Calculated properties

crystal	space group	case	method	EA [eV]
In4GaN5	Imm2	(100) surface, 6.9 Å film	HSEsol	4.41
ScSH(11-20) surface	P-6m2	3.5 Å film	HSE06	5.36
CrFrSe2	-	thin film exposing the (11-20) face, about 8 Å thick (on the ordered crystal's own axes), with Cs for the outermost Fr	HSE06	2.60
AgAuCl4 (silver tetrachloroaurate)	C2/c	2D form, 2 layers	r2SCAN	5.93